rhombohedral CaFe$_{2}$Ti$_{2}$(PO$_{4}$)$_{6}$ (R3, #146) | r2SCAN+U | rms displacement at 298 K (Ca, c): 0.072 Å | rms displacement at 298 K (Ca, perpendicular to c): 0.154 Å | rms displacement at 298 K (Fe, c): 0.067 Å | rms displacement at 298 K (Fe, perpendicular to c): 0.073 Å | rms displacement at 298 K (Ti, c): 0.068 Å | rms displacement at 298 K (Ti, perpendicular to c): 0.072 Å
rhombohedral Ag$_{2}$Mn(BO$_{3}$)$_{2}$ (R$\bar{3}$, #148) | r2SCAN+U | rms displacement at 298 K (O, c): 0.104 Å | rms displacement at 298 K (O, perpendicular to c): 0.077 Å
orthorhombic strontium bismuth copper sulfide SrBi$_{3}$CuS$_{6}$ (Pmc2$_{1}$, #26) | r2SCAN | rms displacement at 298 K (Cu, a): 0.131 Å | rms displacement at 298 K (Cu, b): 0.157 Å | rms displacement at 298 K (Cu, c): 0.127 Å | rms displacement at 298 K (S, a): 0.100 Å | rms displacement at 298 K (S, b): 0.108 Å | rms displacement at 298 K (S, c): 0.109 Å
BaZnAsF (P4/nmm) | r2SCAN | rms displacement at 298 K (Ba, c): 0.101 Å | rms displacement at 298 K (Ba, perpendicular to c): 0.092 Å | rms displacement at 298 K (Zn, c): 0.113 Å | rms displacement at 298 K (Zn, perpendicular to c): 0.108 Å | rms displacement at 298 K (As, c): 0.097 Å | rms displacement at 298 K (As, perpendicular to c): 0.092 Å
Sm2MnTiO6 (P21/c) | r2SCAN+U | rms displacement at 298 K (Sm, a): 0.074 Å | rms displacement at 298 K (Sm, b): 0.066 Å | rms displacement at 298 K (Sm, c): 0.074 Å | rms displacement at 298 K (Mn, a): 0.073 Å | rms displacement at 298 K (Mn, b): 0.072 Å | rms displacement at 298 K (Mn, c): 0.069 Å
monoclinic SnGeS$_{3}$ (P2$_{1}$/c, #14) | r2SCAN+rVV10 | rms displacement at 298 K (S, a): 0.122 Å | rms displacement at 298 K (S, b): 0.141 Å | rms displacement at 298 K (S, c): 0.114 Å
tetragonal praseodymium platinum boride PrPt$_{3}$B (P4mm, #99) | r2SCAN | rms displacement at 298 K (Pr, c): 0.090 Å | rms displacement at 298 K (Pr, perpendicular to c): 0.070 Å | rms displacement at 298 K (Pt, c): 0.073 Å | rms displacement at 298 K (Pt, perpendicular to c): 0.069 Å | rms displacement at 298 K (B, c): 0.084 Å | rms displacement at 298 K (B, perpendicular to c): 0.086 Å
tetragonal YIn(AsO$_{4}$)$_{2}$ (I$\bar{4}$m2, #119) | r2SCAN | rms displacement at 298 K (Y, c): 0.059 Å | rms displacement at 298 K (Y, perpendicular to c): 0.068 Å | rms displacement at 298 K (In, c): 0.065 Å | rms displacement at 298 K (In, perpendicular to c): 0.075 Å | rms displacement at 298 K (As, c): 0.055 Å | rms displacement at 298 K (As, perpendicular to c): 0.070 Å
orthorhombic barium thulium selenide BaTm$_{2}$Se$_{4}$ (Pnma, #62) | r2SCAN+rVV10 | rms displacement at 298 K (Ba, a): 0.097 Å | rms displacement at 298 K (Ba, b): 0.089 Å | rms displacement at 298 K (Ba, c): 0.100 Å | rms displacement at 298 K (Tm, a): 0.092 Å | rms displacement at 298 K (Tm, b): 0.084 Å | rms displacement at 298 K (Tm, c): 0.088 Å
tetragonal LiSi$_{2}$B (P4$_{2}$/nmc, #137) | r2SCAN | rms displacement at 298 K (Li, c): 0.113 Å | rms displacement at 298 K (Li, perpendicular to c): 0.126 Å | rms displacement at 298 K (Si, c): 0.065 Å | rms displacement at 298 K (Si, perpendicular to c): 0.066 Å | rms displacement at 298 K (B, c): 0.074 Å | rms displacement at 298 K (B, perpendicular to c): 0.067 Å
tetragonal MoB | r2SCAN | rms displacement at 298 K (Mo, c): 0.044 Å | rms displacement at 298 K (Mo, perpendicular to c): 0.046 Å | rms displacement at 298 K (B, c): 0.067 Å | rms displacement at 298 K (B, perpendicular to c): 0.059 Å
hexagonal titanium phosphide Ti$_{5}$P$_{3}$ (P6$_{3}$/mcm, #193) | r2SCAN | rms displacement at 298 K (Ti, c): 0.081 Å | rms displacement at 298 K (Ti, perpendicular to c): 0.067 Å | rms displacement at 298 K (P, c): 0.076 Å | rms displacement at 298 K (P, perpendicular to c): 0.065 Å
monoclinic calcium hafnium vanadium oxide Ca$_{2}$HfVO$_{6}$ (P2$_{1}$/c, #14) | r2SCAN+U | rms displacement at 298 K (Ca, a): 0.083 Å | rms displacement at 298 K (Ca, b): 0.082 Å | rms displacement at 298 K (Ca, c): 0.084 Å | rms displacement at 298 K (Hf, a): 0.060 Å | rms displacement at 298 K (Hf, b): 0.055 Å | rms displacement at 298 K (Hf, c): 0.057 Å
monoclinic indium selenide In$_{6}$Se$_{7}$ (P2$_{1}$/m, #11) | r2SCAN+rVV10 | rms displacement at 298 K (In, a): 0.137 Å | rms displacement at 298 K (In, b): 0.128 Å | rms displacement at 298 K (In, c): 0.143 Å | rms displacement at 298 K (Se, a): 0.123 Å | rms displacement at 298 K (Se, b): 0.108 Å | rms displacement at 298 K (Se, c): 0.119 Å
tetragonal barium gold scandium oxide Ba$_{2}$AuScO$_{4}$ (P4/mmm, #123) | r2SCAN | rms displacement at 298 K (Ba, c): 0.082 Å | rms displacement at 298 K (Ba, perpendicular to c): 0.092 Å | rms displacement at 298 K (Au, c): 0.070 Å | rms displacement at 298 K (Au, perpendicular to c): 0.103 Å | rms displacement at 298 K (Sc, c): 0.090 Å | rms displacement at 298 K (Sc, perpendicular to c): 0.065 Å
trigonal barium strontium iron oxide BaSrFe$_{4}$O$_{8}$ (P$\bar{3}$1m, #162) | r2SCAN+U | rms displacement at 298 K (O, c): 0.115 Å | rms displacement at 298 K (O, perpendicular to c): 0.115 Å
trigonal CsV(SO$_{4}$)$_{2}$ (P$\bar{3}$, #147) | r2SCAN+U | rms displacement at 298 K (O, c): 0.137 Å | rms displacement at 298 K (O, perpendicular to c): 0.113 Å
Ba3Rh2MoO9 (P63/mmc) | r2SCAN | rms displacement at 298 K (Ba, c): 0.092 Å | rms displacement at 298 K (Ba, perpendicular to c): 0.080 Å | rms displacement at 298 K (Rh, c): 0.054 Å | rms displacement at 298 K (Rh, perpendicular to c): 0.056 Å | rms displacement at 298 K (Mo, c): 0.055 Å | rms displacement at 298 K (Mo, perpendicular to c): 0.057 Å
monoclinic sodium zirconium fluoride Na$_{5}$Zr$_{2}$F$_{13}$ (C2/m, #12) | r2SCAN | rms displacement at 298 K (F, a): 0.132 Å | rms displacement at 298 K (F, b): 0.137 Å | rms displacement at 298 K (F, c): 0.128 Å
tetragonal aluminum chromium rhodium oxide AlCrRhO$_{6}$ (P4$_{2}$nm, #102) | r2SCAN | rms displacement at 298 K (O, c): 0.060 Å | rms displacement at 298 K (O, perpendicular to c): 0.068 Å
TlIn3S5 (C2/m) | r2SCAN | rms displacement at 298 K (S, a): 0.129 Å | rms displacement at 298 K (S, b): 0.117 Å | rms displacement at 298 K (S, c): 0.114 Å
LiLaO2 (P21/c) | r2SCAN | rms displacement at 298 K (O, a): 0.086 Å | rms displacement at 298 K (O, b): 0.085 Å | rms displacement at 298 K (O, c): 0.090 Å
orthorhombic TlHgAsS$_{3}$ (Cmce, #64) | r2SCAN+rVV10 | rms displacement at 298 K (Tl, a): 0.184 Å | rms displacement at 298 K (Tl, b): 0.155 Å | rms displacement at 298 K (Tl, c): 0.182 Å | rms displacement at 298 K (Hg, a): 0.175 Å | rms displacement at 298 K (Hg, b): 0.195 Å | rms displacement at 298 K (Hg, c): 0.151 Å
hexagonal Hf-Sn compound HfSn$_{2}$ (P6$_{2}$22, #180) | r2SCAN | rms displacement at 298 K (Hf, c): 0.074 Å | rms displacement at 298 K (Hf, perpendicular to c): 0.074 Å | rms displacement at 298 K (Sn, c): 0.076 Å | rms displacement at 298 K (Sn, perpendicular to c): 0.082 Å